Compound & Case & Method & Remark & Result \\
\hline
clean copper (111) surface & reaction triazole → C2H3N3* (with its ring open; triazole = 1,2,4-triazole), 0.88 nm² cell, gas at 10 Pa & transition-state theory on optB88-vdW//r2SCAN+rVV10 & r2SCAN+rVV10 missed its lab check on sticking probabilities; with estimated vibrations & log10 of the net rate per site in s⁻¹, ignoring competing reactions (150 °C) -10.5; log10 of the net rate per site in s⁻¹, ignoring competing reactions (250 °C) -8.4; log10 of the net rate per site in s⁻¹, ignoring competing reactions (350 °C) -6.9; log10 of the net rate per site in s⁻¹, ignoring competing reactions (450 °C) -6.4 \\
amorphous HfO$_2$ with 6.7 OH/nm² & reaction O-H* + Hf(NMe2)4 → O-Hf(NMe2)3* + HNMe2 (Hf(NMe2)4 = tetrakis(dimethylamido)hafnium) at a full inhibitor layer of aniline (bound by aniline + OH* → C6H6N* + H2O; 4.2 per nm²), less one molecule per cell,, 1.19 nm² cell, gas at 10 Pa & transition-state theory on ωB97M-V//r2SCAN+rVV10 & not checked against measurements; a surface atom is drawn up, over an unknown barrier; an unconfirmed saddle; one patch of a glass that a learned potential made; with estimated vibrations & log10 of the net rate per site in s⁻¹, ignoring competing reactions (150 °C) -9.0; log10 of the net rate per site in s⁻¹, ignoring competing reactions (250 °C) -8.5; log10 of the net rate per site in s⁻¹, ignoring competing reactions (350 °C) -8.1 \\